Calculated properties

SevenNet-0+D3(BJ) (machine-learned potential) run on ordered In₁.₅Ga₀.₅O₃ in R3 finished: volume = 12 Å³/atom
DFT (PBE) run on nickel antimonide (Ni₃Sb) in Pm3̄m finished: formation energy = -0.1 eV/atom [lab value: Ni3Sb (δ, Pmmn): formation enthalpy -75.3 kJ/mol]
GW (G0W0@PBE) run on gallium sulfide (GaS) in P6̄m2, ε_biax = +3% in the (0001) plane, all other strains zero finished: theoretical band gap = 2.0 eV [lab value: unstrained GaS (P63/mmc): band gap 2.4 eV (approximate)]
DFT-LDA run on niobium molybdenum oxide (NbMoO₄) in C2/m finished: density of states within about 0.4 eV of the Fermi level = 0.296 states/eV per atom
DFT (PBE) run on C₂Si₅ in Imma (remark: doubtful) finished: electron effective mass = 0.33 m_e
GW (G0W0@PBE) run on SnSi3C4 in P3m1 finished: theoretical band gap = 1.8 eV
DFT (PBE) run on NiCoSi4 in R-3m, at 16 GPa finished: density of states within about 0.4 eV of the Fermi level = 0.180 states/eV per atom
PBE+D3 run on Ag2In in Pmm2, +1.2% biaxial strain in the (100) plane finished: density of states within about 0.4 eV of the Fermi level = 0.281 states/eV per atom, mean in-plane stress, positive in tension = 1.305 GPa
DFT (PBE) run on Ba2SrNiP3 in Cmce finished: largest spin moment on one atom = 0.000 μB
r2SCAN+rVV10 run on MnSbS₃ in R3̄, -0.8% isotropic strain within the (0001) plane finished: electron effective mass = 0.93 m_e
SCAN run on zinc blende Si₀.₅Ge₀.₅ finished: formation energy = 0.0 eV/atom
DFT (PBEsol) run on tetragonal PbTiO₃ finished: lowest optical phonon at the zone centre (negative if imaginary) = 89.30 cm⁻¹, mean electronic relative permittivity = 7.190, long-wavelength refractive index (mean over directions) = 2.681, birefringence (extraordinary less ordinary index) = -0.111 [lab value: electronic permittivity 7 (300 K), refractive index 2.75 (tetragonal, at 589 nm)]